DFT results

Within PET-MAD-S 1.6 (machine-learned potential), Mg2S2SnTe (space group I4/mmm) is found to have a lowest optical-branch frequency at the BZ center (negative for an imaginary mode) of -138.4 1/cm.
Within PBEsol, Y5NiS4 (space group I4/m) is found to have a lowest optical-branch frequency at the BZ center (negative for an imaginary mode) of 106.3 1/cm.
Cu2NiAl3 (space group P4/mmm) was studied in PBEsol, where its lowest optical-branch frequency at the BZ center (negative for an imaginary mode) equals 127.0 1/cm, its optical reflectance for 589 nm light equals 66.31 %, its optical constant k at λ = 589 nm equals 4.288 and its optical constant k at λ = 193 nm equals 2.191.
Within PET-OMat-S (machine-learned potential), Fe2Ni5Pt (space group Cmmm) is found to have a lowest optical-branch frequency at the BZ center (negative for an imaginary mode) of 104.7 1/cm.
YTiPt6 (space group P4/mmm) was studied in MACE-MPA-0 (machine-learned potential), where its lowest optical-branch frequency at the BZ center (negative for an imaginary mode) equals 84.06 1/cm.
Cd3Hg3SSe5 (space group P3m1) was studied in Stillinger-Weber (force field), where its lowest optical-branch frequency at the BZ center (negative for an imaginary mode) equals 27.37 1/cm.
Cd2NiC10N4O8H14Cl4 (space group P-1) was studied in PBEsol, where its lowest optical-branch frequency at the BZ center (negative for an imaginary mode) equals 47.28 1/cm.
In4Se3 (space group R-3m) was studied in PET-OMAD-S (machine-learned potential), where its lowest optical-branch frequency at the BZ center (negative for an imaginary mode) equals 35.28 1/cm.
Within PET-OMat-S (machine-learned potential), Ta6W (space group I4/mmm) is found to have a lowest optical-branch frequency at the BZ center (negative for an imaginary mode) of 44.29 1/cm.
SbSe3Te (space group P21/m) was studied in PET-OMat-S (machine-learned potential) (remark: doubtful: it relaxed to a cell whose proportions differ from the given one's by over 8%), where its lowest optical-branch frequency at the BZ center (negative for an imaginary mode) equals -39.19 1/cm.
Within PBEsol, AgCu2Sb (space group P4/mmm) is found to have a lowest optical-branch frequency at the BZ center (negative for an imaginary mode) of 60.28 1/cm.
CGeSi8 (space group R3m) was studied in HSE06, where its lowest optical-branch frequency at the BZ center (negative for an imaginary mode) equals 75.00 1/cm.
Al3Ca3NbO14Sn2 (space group P321) was studied in PBEsol, where its lowest optical-branch frequency at the BZ center (negative for an imaginary mode) equals -58.71 1/cm, its mean clamped-ion dielectric constant equals 3.851, its long-wavelength index of refraction (isotropic average) equals 1.962 and its double refraction (n_e − n_o) equals 0.115.
Within PBEsol, CoPt4Ni3 (space group I4/mmm) is found to have a lowest optical-branch frequency at the BZ center (negative for an imaginary mode) of 83.75 1/cm.
Within SevenNet-0 (machine-learned potential), HfO6SiZn2 (space group R3) is found to have a lowest optical-branch frequency at the BZ center (negative for an imaginary mode) of -88.76 1/cm.
Within PET-MAD-S 1.6 (machine-learned potential), Au2CuTe4Ti (space group I-42m) is found to have a lowest optical-branch frequency at the BZ center (negative for an imaginary mode) of 22.95 1/cm.
Within r²SCAN, BeMg2SSe2 (space group Imm2) is found to have a lowest optical-branch frequency at the BZ center (negative for an imaginary mode) of 67.72 1/cm.
IKO2 (space group C2/c) was studied in MACE-MPA-0 (machine-learned potential), where its lowest optical-branch frequency at the BZ center (negative for an imaginary mode) equals 16.73 1/cm.
FePd4Sc5 (space group P4/mmm) was studied in SevenNet-l3i5 (machine-learned potential), where its lowest optical-branch frequency at the BZ center (negative for an imaginary mode) equals 26.18 1/cm.
NbO6Ti2 (space group P312) was studied in SevenNet-l3i5 (machine-learned potential), where its lowest optical-branch frequency at the BZ center (negative for an imaginary mode) equals 53.13 1/cm.
AsMnMo (space group P4/nmm) was studied in PET-OMat-S (machine-learned potential) (remark: not the ground state), where its lowest optical-branch frequency at the BZ center (negative for an imaginary mode) equals 86.17 1/cm.
MoO6RhSr2 (space group R-3) was studied in CHGNet 0.3.0 (machine-learned potential), where its lowest optical-branch frequency at the BZ center (negative for an imaginary mode) equals -38.14 1/cm.
Cu2MgS2Se2Si (space group C2) was studied in r²SCAN, where its lowest optical-branch frequency at the BZ center (negative for an imaginary mode) equals 73.32 1/cm.
Within LDA, CoCu2Nb (space group P4/mmm) is found to have a lowest optical-branch frequency at the BZ center (negative for an imaginary mode) of 110.9 1/cm.
Cu2GaS4V (space group I-4) was studied in MACE-MPA-0 (machine-learned potential), where its lowest optical-branch frequency at the BZ center (negative for an imaginary mode) equals 67.34 1/cm.
Within PBEsol, La3NbO7 (space group Pnma) ((100) biaxial strain, ε = +1.2%) is found to have a lowest optical-branch frequency at the BZ center (negative for an imaginary mode) of 44.21 1/cm, a mean clamped-ion dielectric constant of 5.009 and a long-wavelength index of refraction (isotropic average) of 2.238.
La5Sn4 (space group C2/m) was studied in PBEsol, where its lowest optical-branch frequency at the BZ center (negative for an imaginary mode) equals 33.24 1/cm.
Within PET-OMat-S (machine-learned potential), copper thiophosphate (Cu3PS4) (space group I-42m) is found to have a lowest optical-branch frequency at the BZ center (negative for an imaginary mode) of 75.38 1/cm.
Within rVV10, C3H5N3O8 (space group Cmc21) (pressure: 2 GPa) is found to have a lowest optical-branch frequency at the BZ center (negative for an imaginary mode) of 32.21 1/cm.
CrRaS2 (space group P4/nmm) was studied in LDA, where its lowest optical-branch frequency at the BZ center (negative for an imaginary mode) equals 43.52 1/cm.
Within PET-OMat-S (machine-learned potential), ordered Ta0.5Nb0.5Re2Mo (space group P-4m2) is found to have a lowest optical-branch frequency at the BZ center (negative for an imaginary mode) of 58.59 1/cm.
AlFe3Ta2 (space group P4/mmm) was studied in PET-OMat-S (machine-learned potential), where its lowest optical-branch frequency at the BZ center (negative for an imaginary mode) equals 80.54 1/cm.